Formula, Symmetry, Functional, Result
Ag6TaVS8, P-4m2, r2SCAN+rVV10, 11 component of the elastic stiffness tensor in Voigt notation 39.1 GPa; 12 component of the elastic stiffness tensor in Voigt notation 28.0 GPa; 13 component of the elastic stiffness tensor in Voigt notation 12.3 GPa; 33 component of the elastic stiffness tensor in Voigt notation 54.7 GPa; 44 component of the elastic stiffness tensor in Voigt notation 5.5 GPa; 66 component of the elastic stiffness tensor in Voigt notation 21.1 GPa
Be₂SnSiP₄, I4̄, r2SCAN, 11 component of the elastic stiffness tensor in Voigt notation 152 GPa; 12 component of the elastic stiffness tensor in Voigt notation 56.2 GPa; 13 component of the elastic stiffness tensor in Voigt notation 56.5 GPa; 33 component of the elastic stiffness tensor in Voigt notation 151 GPa; 44 component of the elastic stiffness tensor in Voigt notation 76.7 GPa; 66 component of the elastic stiffness tensor in Voigt notation 77.5 GPa
yttrium(III) oxide, P2₁/m, r2SCAN, 46 component of the elastic stiffness tensor in Voigt notation 8.2 GPa
MgCoGe2O6, P-1, r2SCAN+U, 11 component of the elastic stiffness tensor in Voigt notation 253 GPa; 12 component of the elastic stiffness tensor in Voigt notation 84.3 GPa; 13 component of the elastic stiffness tensor in Voigt notation 87.3 GPa; 22 component of the elastic stiffness tensor in Voigt notation 230 GPa; 23 component of the elastic stiffness tensor in Voigt notation 92.9 GPa; 33 component of the elastic stiffness tensor in Voigt notation 223 GPa
Sr₂YAu₄Ga₃, P4̄m2, r2SCAN, 11 component of the elastic stiffness tensor in Voigt notation 106 GPa; 12 component of the elastic stiffness tensor in Voigt notation 39.9 GPa; 13 component of the elastic stiffness tensor in Voigt notation 62.3 GPa; 33 component of the elastic stiffness tensor in Voigt notation 101 GPa; 44 component of the elastic stiffness tensor in Voigt notation 18.5 GPa; 66 component of the elastic stiffness tensor in Voigt notation 25.8 GPa
Ba3Pt2Au, Cmmm, r2SCAN, 44 component of the elastic stiffness tensor in Voigt notation 15.7 GPa; 55 component of the elastic stiffness tensor in Voigt notation 14.8 GPa; 66 component of the elastic stiffness tensor in Voigt notation 22.1 GPa
Sr₅SeS₄, C2/m, r2SCAN+rVV10, 44 component of the elastic stiffness tensor in Voigt notation 31.2 GPa; 55 component of the elastic stiffness tensor in Voigt notation 38.1 GPa; 66 component of the elastic stiffness tensor in Voigt notation 47.8 GPa; 15 component of the elastic stiffness tensor in Voigt notation -4.7 GPa; 25 component of the elastic stiffness tensor in Voigt notation -10.1 GPa; 35 component of the elastic stiffness tensor in Voigt notation 14.6 GPa
MnScAlS₄, Imma, r2SCAN, 11 component of the elastic stiffness tensor in Voigt notation 141 GPa; 12 component of the elastic stiffness tensor in Voigt notation 48.3 GPa; 13 component of the elastic stiffness tensor in Voigt notation 66.5 GPa; 22 component of the elastic stiffness tensor in Voigt notation 148 GPa; 23 component of the elastic stiffness tensor in Voigt notation 64.0 GPa; 33 component of the elastic stiffness tensor in Voigt notation 122 GPa
Y₆PtTe₅, C2/m, r2SCAN+rVV10, 11 component of the elastic stiffness tensor in Voigt notation 97.4 GPa; 12 component of the elastic stiffness tensor in Voigt notation 27.0 GPa; 13 component of the elastic stiffness tensor in Voigt notation 34.8 GPa; 22 component of the elastic stiffness tensor in Voigt notation 99.1 GPa; 23 component of the elastic stiffness tensor in Voigt notation 35.5 GPa; 33 component of the elastic stiffness tensor in Voigt notation 86.8 GPa
Ca₆As₃P, P2₁/c, r2SCAN+rVV10, 11 component of the elastic stiffness tensor in Voigt notation 73.5 GPa; 12 component of the elastic stiffness tensor in Voigt notation 32.7 GPa; 13 component of the elastic stiffness tensor in Voigt notation 26.1 GPa; 22 component of the elastic stiffness tensor in Voigt notation 96.1 GPa; 23 component of the elastic stiffness tensor in Voigt notation 30.5 GPa; 33 component of the elastic stiffness tensor in Voigt notation 52.2 GPa
Zr₂Ni₃Si₅, Ibam, r2SCAN, 44 component of the elastic stiffness tensor in Voigt notation 86.4 GPa; 55 component of the elastic stiffness tensor in Voigt notation 49.4 GPa; 66 component of the elastic stiffness tensor in Voigt notation 83.8 GPa
Ti₂NiSb, P2₁/m, r2SCAN, 46 component of the elastic stiffness tensor in Voigt notation 14.4 GPa